Si0.5Ge0.5(100)-(2×1), with one H on each dimer atom, C atom (in C6H18N3Zr; bonded to 3 H and N; one of 6 alike) of the adsorbed product of the step Si-H* + Zr(NMe2)4 → Si-Zr(NMe2)3* + HNMe2, coverage 0.82 per nm²
functional: PBEsol ΔSCF on r2SCAN+rVV10 geometries
remark: not checked against measurements; one random arrangement of the alloy; the product may have lower forms
C 1s binding energy shift with respect to C bound to 3 H and one N in gas-phase TDMAZr: -0.11 eV

the aqueous reaction HF + SiF(OSiH3)3 → SiF2(OSiH3)2 + SiH3(OH), undissociated molecules at 1 mol/L in pure water, no explicit solvent
functional: ωB97M-V/SMD//B3LYP-D4
remark: checked against only a few measurements; the continuum hydrates HF too weakly
G(products) − G(reactants) at 25 °C: -23.7 kJ/mol
electronic reaction energy ΔE: -16.1 kJ/mol

low-density amorphous InGaZnO4 (5.24 g/cm³), O atom (bonded to 1 Ga and 2 Zn; 3.15 Å from the defect) at interstitial H (charge -1; as a hydroxyl; nearest metals Zn at 2.4 Å, Zn at 2.5 Å, Zn at 2.6 Å, In at 3.1 Å and Ga at 3.3 Å)
functional: LAK on r2SCAN geometries
remark: such values missed their lab check; a learned potential made the glass; metals trap two of the electrons, and in HSE06 such forms are almost never as stable as charge +1; includes a lasting rearrangement of the glass; the sign means little, as η is near 1
oxygen-17 quadrupolar coupling C_Q: 3.83 MHz

gas-phase ligand exchange Cu(iPr-amd) + Zn(C2H5)2 → Cu(C2H5) + Zn(iPr-amd)(C2H5), iPr-amd: N,N'-diisopropylacetamidinate
functional: ωB97M-V//ωB97X-D3(BJ)
remark: not checked against measurements
molar reaction enthalpy ΔrH at T = 298 K: -28.7 kJ/mol
free enthalpy of reaction ΔrG at 100 °C and 1 bar: -23.9 kJ/mol
free enthalpy of reaction ΔrG at 200 °C and 1 bar: -22.4 kJ/mol
free enthalpy of reaction ΔrG at 300 °C and 1 bar: -20.9 kJ/mol
free enthalpy of reaction ΔrG at 400 °C and 1 bar: -19.4 kJ/mol

gaseous Sn(OAc), name: (acetato)tin
functional: ωB97M-V without VV10//ωB97X-D3(BJ)
molecular dipole moment: 0.68 D

silicon, C-vacancy complex (V_Si–C_Si), charge -2, C1 but nearly Cs symmetry, local vibrational mode: the 2nd highest of 2
functional: r2SCAN
remark: the ground state's spin is unsure
fraction of the mode's kinetic energy localized on the defect's C atom: 0.81
mode KE fraction on one Si (1.87 Å from defect C): 0.12
higher of the kinetic energy distribution (KED) fractions for the 2 silicon atoms 1.86 Å from the defect's carbon: 0.04
lesser of the fractional contributions to the mode kinetic energy from the 2 Si neighbours 1.86 Å away from the C of the defect: 0.03
angle of the mode eigenvector to a ⟨111⟩ axis at the defect's carbon atom: 20 degrees

borosilicate glass with four B to 15 Si (modelled as Si30B8O72), reaction Si-O + HF → Si-F + H-O of one molecule with one Si-O bond, at one 1.61 Å bond picked as typical, with the attacked Si bonded to 4 O, and the leaving O to 2 Si at an angle of 148° to the bond
functional: r2SCAN on r2SCAN+rVV10 geometries
remark: the same calculation in r2SCAN+rVV10 missed its lab check on reaction energies; the glass is a bond-switching model
energy of the product minus that of the free molecule plus the empty glass: 0.37 eV

the reaction CH3CH2CH2* → CH3CHCH2* + H* on Ru(10-15)
functional: rev-vdW-DF2
remark: not checked against measurements
ΔE_rxn (species adsorbed separately): -0.57 eV

aluminum nitride (space group P6_3mc, No. 186), hexagonal wurtzite, tensile loading parallel to [0001], cell otherwise free to deform
functional: HSE06 on r2SCAN geometries
remark: the same calculation in r2SCAN missed its lab check
ideal tensile strength estimated at the r2SCAN peak strain: 42.6 GPa

germanium, Br substitutional (Br_Ge)
functional: DD-RSH-CAM
remark: this charge state isn't settled
distance between Br and its nearest neighbor Ge in the -2 charge state: 2.50 Å
off-center distance of the Br dopant, charge state -2: 1.47 Å

filled skutterudite LaRu4Sb12, DFT-r2SCAN optimised crystal structure
functional: HSE06
mean Fermi velocity vF: 2.99 ×10⁵ m/s

the reaction CHNH2* → CNH2* + H* on Ru/Si-terminated CsCl-type RuSi(110)
functional: RPBE//rev-vdW-DF2
remark: not checked against measurements
ΔE_rxn (species adsorbed separately): 0.41 eV

reaction Ti(HN(CH3)2)(N(CH3)2)(NH2)* → Ti(N(CH3)2)(NH2)* + HN(CH3)2* on N/Ti-terminated TiN(100)
functional: harmonic transition-state theory on rev-vdW-DF2
remark: this method missed its lab check on barriers
decadic logarithm of the forward rate coefficient in s⁻¹ at 200 °C: 7.6
decadic logarithm of the forward rate coefficient in s⁻¹ at 300 °C: 8.7
decadic logarithm of the forward rate coefficient in s⁻¹ at 400 °C: 9.5
log10 of the backward rate constant in site⁻¹ s⁻¹ at 300 °C and unit coverages: 7.9

bare amorphous HfO2, reaction MoO2Cl2 → MoO2Cl* + Cl*, 1.19 nm² cell, gas at 10 Pa
functional: transition-state theory on rev-vdW-DF2//r2SCAN+rVV10
remark: this method missed its lab check on sticking probabilities; no saddle was found; one patch of a glass that a learned potential made; the path is probably at a poor site
log10 of the forward rate per site in s⁻¹ at 250 °C, ignoring the reverse reaction: 4.2

amorphous 1:2:1 indium-gallium-zinc oxide, Zn atom (neighbours O at 1.89, 1.99 and 2.01 Å; nearest metal Ga at 2.91 Å; 1.77 Å from the defect) at an O vacancy (charge +1; the missing O was bonded to 2 Ga and 1 Zn; nearest metals Zn at 1.8 Å, Ga at 1.9 Å, Ga at 2.3 Å, Ga at 2.9 Å and Ga at 3.6 Å)
functional: r2SCAN
remark: a learned potential made the glass; this form is never the stable one in HSE06
s-like net spin within the atom's PAW radius: 0.026 electrons
p component of the local spin magnetization in the PAW sphere: 0.039 electrons
spin-up minus spin-down d occupation in the atom's PAW sphere: 0.014 electrons

tantalum nitride (space group P-6m2, No. 187), Al incorporated on the Ta sublattice (Al_Ta)
functional: r2SCAN
Bader charge on Al: 2.35 e
atomic magnetic moment of aluminum: 0.0 μB
V_rel: -2.0 Å^3
minimum Al-N distance: 2.23 Å
minimum Al-Ta distance: 2.87 Å

Cu interstitial in a-MgAl2O4, q = +1, mean over supercells
functional: r2SCAN
remark: not checked against measurements; a learned potential made the glass
overall barrier to travel 10 Å from the most stable position: 1.72 eV

amorphous In-Ga-Zn oxide (In:Ga:Zn = 2:1:1), In atom (bonded to 5 O; 2.63 Å from the defect) at interstitial H (charge -1; as a hydroxyl; nearest metals In at 2.6 Å, In at 2.7 Å, Zn at 2.8 Å, Ga at 2.8 Å and Zn at 3.2 Å)
functional: r2SCAN
remark: such values missed their lab check, which had only other elements; a learned potential made the glass; it may ionize in a larger cell; metals trap two of the electrons, and in HSE06 such forms are almost never as stable as charge +1; the sign means little, as η is near 1
quadrupole coupling constant C_Q of ¹¹⁵In: -171 MHz
EFG asymmetry parameter η: 0.93

the reaction Mo(CH2CHCH2)(CO)2* → Mo(CO)2* + CH2CHCH2* on Mo(110)
functional: harmonic transition-state theory on r2SCAN+rVV10//rev-vdW-DF2
remark: the same calculation in rev-vdW-DF2 missed its lab check on barriers; the barrier may be too low, as DFT didn't follow the whole path
decadic logarithm of the forward rate coefficient in s⁻¹ at 200 °C: 5.8
decadic logarithm of the forward rate coefficient in s⁻¹ at 300 °C: 7.0
decadic logarithm of the forward rate coefficient in s⁻¹ at 400 °C: 7.9
log10 of the backward rate constant in site⁻¹ s⁻¹ at 300 °C and unit coverages: 5.3

Al3Li (space group Pm-3m, No. 221), Li randomly substituted for Al, 5.8 defects per 100 lattice sites, i.e. 8% of the Al sublattice
functional: r2SCAN on PBEsol geometries
approx. Li share of PDOS(EF): 16 %
approx. Al share of PDOS(EF): 84 %

amorphous Pt2Si, melt-quenched
functional: PBEsol
remark: even the perfect host changes shape in PBEsol, so it may not keep this structure; a learned potential made the glass
separation of the closest pair of Si atoms: 2.70 Å
minimum Si–Pt pair distance r_min: 2.30 Å
separation of the closest pair of Pt atoms: 2.62 Å

amorphous 3:1:2 indium-gallium-zinc oxide, O atom (neighbours Ga at 1.82 Å (which has 4 O), Ga at 1.85 Å (4 O), In at 2.17 Å (5 O)), quenched sample no. 5, free of defects
functional: r2SCAN
remark: not checked against measurements; a learned potential made the glass
initial-state O 1s core-level shift (CLS) from the mean O binding energy in the defect-free film: 0.58 eV

β-Si3N4(0001) with 6.0 NH2 and 6.0 NH per nm², reaction N-HfCl2(NH2)* + NH3 → N-HfCl(NH2)2* + HCl (co-reactant's ligand exchange; following N-H* + HfCl4 → N-HfCl3* + HCl and then N-HfCl3* + NH3 → N-HfCl2(NH2)* + HCl; the grafted Hf is bonded to one N and three NH2 of the surface), 1.50 nm² cell
functional: r2SCAN+rVV10
length of the newly formed Hf-N bond in the product: 2.08 Å

clean (111) surface of Al, reaction Mo(CO)6 → Mo(CO)5* + CO* (dissociative adsorption), in-plane supercell area 1.10 nm²
functional: r2SCAN+rVV10
remark: not checked against measurements
E_ads before reaction (negative = bound): -0.36 eV
E(product) − E(separated reactants): -0.62 eV
reaction energy ΔE, separated reactants → product, at the most favorable site found: -0.69 eV

1,3-dimethylimidazol-2-ylidene adsorbed on amorphous SiO2 with 4.1 Si-CH3 per nm², molecular adsorption, coverage 0.69 nm⁻²
functional: r2SCAN+rVV10
remark: not checked against measurements; one small patch, and a learned potential made the glass
adsorption energy (negative if bound): -1.04 eV

polar orthorhombic (Pca21) Hf0.5Zr0.5O2 with Y on 6.25% of the cation sites and compensating vacancies on 1.56% of the O sites, uniform switching through the tetragonal structure, (111) film, ε_biax = 0%, one quasirandom Hf15Zr15Y2O63 cell
functional: PBEsol
remark: not checked against measurements
ferroelectric switching energy barrier: 45.9 meV per formula unit
energy of the polarization-reversed state with respect to the starting state, for a fixed dopant arrangement: 15.0 meV per formula unit
spontaneous polarization Ps (half the switched charge along c): 49.4 μC cm⁻²

an N dangling bond (backed by three Ga) near the interface of Si3N4 on the polar faces of GaN, 1.0 Å into the GaN from interface 2, the N face, (000-1), of GaN against Si3N4
functional: TASK
remark: one site in one model; shallow levels aren't counted; the defect moves or rebonds away from this site
charge state with minimum formation energy at the GaN VBM: 1 e
q(EF = E_CBM), GaN: -1 e

the second transition state in the aqueous cleavage of the Si-N bond of Si(NH2)2F-NH2 (a cluster model of silicon nitride) by water (helped by H3PO4), 3 further explicit waters, etchant at 1 mol/L, associative path; at this point: 2 H transfers
functional: B3LYP-D4/C-PCM
Si–N distance to the leaving group: 1.790 Å
unsigned wavenumber of the imaginary mode: 925 cm⁻¹

Rb–Pb pair (neutral atoms, isolated), lowest-lying state found, unrestricted orbitals
functional: scalar-relativistic MP2
remark: unlike r2SCAN's
number of excess majority-spin electrons at a distance of 0.6 Å: 3

MgZn2-type ScOs2, (11-20) surface orientation, [0001] transport direction, no grain boundaries, purely diffuse surface scattering
functional: r2SCAN + a Boltzmann size-effect model
remark: not checked against measurements; its bulk resistivity comes from a calculation that missed its lab check; the mean free path is too short for Boltzmann transport to be reliable
square-wire resistivity at 295 K and 5 nm linewidth: 42.3 μΩ-cm
square-wire resistivity at 295 K and 10 nm linewidth: 39.3 μΩ-cm
square-wire resistivity at 295 K and 20 nm linewidth: 37.9 μΩ-cm

gas-phase dissociation ZnEt2(NCMe) → ZnEt(NCMe) + C2H5, NCMe: acetonitrile
functional: r2SCAN-D4//ωB97X-D3(BJ)
remark: not checked against measurements
dissociation energy at 0 K: 2.49 eV

elementary step CoH(PF3)* → Co(PF3)* + H* at the Al/Co-terminated (110) surface of CoAl
functional: RPBE//rev-vdW-DF2
remark: a ligand is bound by another atom than usual; the program warned about an electronic state
transition-state energy relative to the adsorbed reactant: 0.03 eV